{"compound": "orthorhombic BaZn2O3", "space_group": "Cmc21", "method": "the study of doping limits (r²SCAN, against HSE06's band edges)", "p-type doping limit above the valence-band top [eV]": 0.43, "n-type doping limit below the conduction-band bottom [eV]": 0.25, "lower doping limit [eV]": 0.25}
{"compound": "cubic Sr3BiBr3", "space_group": "I4132", "method": "the study of doping limits (r²SCAN+rVV10, against HSE06's band edges)", "p-type doping limit above the valence-band top [eV]": 0.07, "n-type doping limit below the conduction-band bottom [eV]": -0.56}
{"compound": "Ag2ZnSnTe2Se2", "space_group": "C2", "method": "the study of doping limits (r²SCAN+rVV10, against HSE06's band edges)", "p-type doping limit above the valence-band top [eV]": -0.12, "n-type doping limit below the conduction-band bottom [eV]": 0.16}
{"compound": "orthorhombic Sm2Se2S", "space_group": "Pnma", "method": "the study of doping limits (r²SCAN+rVV10, against HSE06's band edges)", "p-type doping limit above the valence-band top [eV]": -0.19, "n-type doping limit below the conduction-band bottom [eV]": -1.63}
{"compound": "tetragonal NiSi3P4", "space_group": "I-42m", "method": "the study of doping limits (r²SCAN, against HSE06's band edges)", "p-type doping limit above the valence-band top [eV]": -0.92}
{"compound": "CaInIO6", "space_group": "P-31c", "method": "the study of doping limits (r²SCAN, against HSE06's band edges)", "p-type doping limit above the valence-band top [eV]": 1.24}
{"compound": "monoclinic Ag2HgGeTeS3", "space_group": "Cm", "method": "the study of doping limits (r²SCAN, against HSE06's band edges)", "p-type doping limit above the valence-band top [eV]": 0.04}
{"compound": "monoclinic Pb3(BO3)2", "space_group": "C2/m", "method": "the study of doping limits (r²SCAN+rVV10, against HSE06's band edges)", "p-type doping limit above the valence-band top [eV]": 0.68}
{"compound": "rhombohedral Sb2Te3", "space_group": "R-3m", "method": "the study of doping limits (r²SCAN+rVV10, against HSE06's band edges)", "p-type doping limit above the valence-band top [eV]": -0.54, "n-type doping limit below the conduction-band bottom [eV]": 0.21}